Computed values

Compound; Symmetry; Case; Theory; Remark; Result; expt.
elemental silicon; -; -; WC; -; theoretical energy gap 0.53 eV; band gap = 1.1 eV (bulk)
Al1 Cu2 Rh1; P4/mmm; -; GGA-PBEsol; without LO-TO splitting; highest Γ-point phonon frequency 307 cm^-1; -
Cr1 Hf6 In3 Nb2; Cmmm; -; optPBE-vdW; -; ΔHf -0.08 eV/atom; -
Cd5 Mg3 S5 Te3; P3m1; -; r²SCAN; -; electron effective mass m* 0.22 m0; -
Pb6 S1 Se1 Te4; C2/m; -; r²SCAN; -; "maximum zone-centre phonon frequency ω_max of the modelled cell 164.4 cm^-1; Pb3SeTe2–Pb3STe2 mixing energy (P-3m1 endmembers as reference) 0.940 meV per atom"; -
LaLuNb2O8; Cm; -; GGA-PBEsol; -; "mean high-frequency relative permittivity 5.340; static refractive index n(0) averaged over directions 2.311"; -
Ir1 Ru2 W1; P4/mmm; -; r²SCAN; -; "ρ0λ within the basal plane 7.477 10⁻¹⁶ Ω m²; product of resistivity and electron mean free path along the c direction 8.030 10⁻¹⁶ Ω m²"; -
Au1 Ge2 Zr1; P4/nmm; -; MACE-MPA-0 (machine-learned potential); -; "Voigt–Reuss–Hill shear modulus 61.77 GPa; VRH Young's modulus 160.4 GPa; C11 203.8 GPa; C12 117.9 GPa; C13 92.00 GPa; C33 186.8 GPa"; -
Pd4NiAu; P4/mmm; -; GGA-PBEsol; -; "aggregate shear-wave velocity VS 2.185 km s⁻¹; θD^el 301.5 K"; -
Au1 La1 Se2; Pnnm; on the lattice of LaAuS2; GW (G0W0 from r2SCAN); -; theoretical energy gap 1.81 eV; -
LiCl; P63/mmc; -; GGA-PBEsol; -; "wavenumber of the lowest-lying optical phonon at the Brillouin zone centre (negative if imaginary) 120.8 cm^-1; mean high-frequency relative permittivity 2.645; static refractive index n(0) averaged over directions 1.626; birefringence (ne − no) 0.060"; LiCl (Fm-3m): electronic permittivity = 2.75, refractive index = 1.662 (at 589 nm, 298 K)
scandium sesquiselenide; Fddd; -; LDA; doubtful: it includes the strain energy of another functional's geometry; ΔHf -1.80 eV/atom; -
Ag1 Cu1 Fr2 S4 Ti1; C222; -2% uniaxial strain along [010]; GGA-PBEsol; -; cell volume per atom 25.7 Å³/atom; -
Al2 As3 Ga1 In1 Sb1; Cm; -; r²SCAN; -; ΔHf -0.42 eV/atom; -
ZrTa2W; P4/mmm; -; r²SCAN; -; "ρ0λ within the basal plane 5.294 10⁻¹⁶ Ω m²; product of resistivity and electron mean free path along the c direction 11.19 10⁻¹⁶ Ω m²"; -
ordered In0.5Ga0.5Sb; Pmc21; -; r²SCAN; -; "wavenumber of the lowest-lying optical phonon at the Brillouin zone centre (negative if imaginary) 33.40 cm^-1; average lattice thermal conductivity at 300 K 12.84 W/m-K; isotropic average of the lattice thermal conductivity tensor at 300 K in the absence of isotopic disorder 12.94 W/m-K"; In0.5Ga0.5Sb (alloy, F-43m): thermal conductivity = 0.053 W/(cm K), or 5.3 W/(m K) (polycrystal, 300 K)